Computed values

r2SCAN+SOC run on Ga1 Sc1 (space group Pnma) finished: average DOS within approximately ±0.2 eV of the Fermi level = 0.712 states/eV per atom
r2SCAN+rVV10+SOC run on 1T-NbS2 (space group P-3m1), at 0.5 GPa finished: average DOS within approximately ±0.2 eV of the Fermi level = 0.604 states/eV per atom, average Fermi velocity = 4.489 10⁵ m/s